hexagonal La2O3 (P-3m1), Ge on La's site next to N on O's site / PBE0 (remark: the host may rearrange around N_O(+2)) / association energy (positive means attraction) for Ge<sub>La</sub><sup>•</sup> + N<sub>O</sub><sup>••</sup> → (Ge<sub>La</sub>–N<sub>O</sub>)<sup>•••</sup> 0.83 eV
Ca<sub>2</sub>ZrTiSi<sub>2</sub>O<sub>10</sub> (P-1), vacant O site (Va<sub>O</sub>), site 2i at 0.27 0.39 0.11 / DD-RSH-CAM (remark: further charges may be stable) / E(2+/+) - E<sub>VBM</sub> 4.66 eV / E<sub>CBM</sub> - E(2+/+) 2.27 eV / E(+/0) - E<sub>VBM</sub> 5.72 eV / E<sub>CBM</sub> - E(+/0) 1.22 eV
tungstenite (WS<sub>2</sub>) (P6<sub>3</sub>/mmc), Cl–vacancy complex (Cl<sub>S</sub>–Va<sub>W</sub>) / HSE06 hybrid DFT (remark: another spin is within 0.1 eV) / total magnetisation (charge state -1) 2 μ_B
nickel rhodium selenide (NiRh<sub>3</sub>Se<sub>8</sub>) (C2/m) / r2SCAN+rVV10 / monolayer thickness excluding van der Waals radii 2.87 angstrom / bulk interlayer spacing 5.02 angstrom / nearest atom-pair distance across the interlayer gap 3.17 angstrom
zirconium vanadium silicide (ZrVSi) (P4/nmm), (001) face, outermost layer Zr, subsurface Si / r2SCAN meta-GGA / sphere-integrated magnetic moment of the topmost vanadium atoms 0.00 μ_B
ScAl<sub>3</sub> intermetallic (R-3m), (01-12) face, outermost layer Al, subsurface Sc / r2SCAN meta-GGA / vacuum work function 4.19 eV
strontium tin vanadium oxide (Sr<sub>2</sub>SnVO<sub>6</sub>) (P2<sub>1</sub>/c), (111) face, outermost layer O (out of 4 O), subsurface 3 O (out of 4 O) and O / r2SCAN+U / azimuthally averaged tensile surface stress -0.7 N/m
(Ti<sub>x</sub>Hf<sub>1−x</sub>)<sub>2</sub>Cu (x = 0.238) (I4/mmm), substitutionally disordered alloy / r2SCAN meta-GGA / heat of formation -0.13 eV/atom